1. a free-standing (112) film of 8 cation layers cut from tetragonal (P42/nmc) HfO2, indexed on a 3.6 × 3.6 × 5.2 Å cell, at +3% biaxial strain, bare: one-shot HSE06 on r2SCAN+rVV10 orbitals and geometries (remark: not checked against measurements) energy of the corresponding bulk at the same strain with respect to unstrained monoclinic (P21/c) bulk 196.1 meV per cation
2. bare Cu(111) slab, reaction [C4H9S]* + Hf(OtBu)4 → OtBu* + [C4H9S]Hf(OtBu)3* (Hf(OtBu)4 = tetrakis(tert-butoxo)hafnium) at a full inhibitor layer of butanethiol (bound by BuSH → C4H9S* + ½ H2; 6.1 per nm²), 1.48 nm² slab cell, gas phase at 10 Pa: transition-state theory on r2SCAN+rVV10 (remark: not checked against measurements; a higher saddle may lie on the way; a surface atom is drawn up, over an unknown barrier; an inhibitor lifts off the surface, over an unknown barrier; an unconfirmed saddle; with estimated vibrations) log10 of the first-order pre-exponential factor for reaction of the adsorbed species in s⁻¹ at 250 °C 12.7, lg(k/s⁻¹) for the reaction starting from the adsorbed state, 250 °C -17.3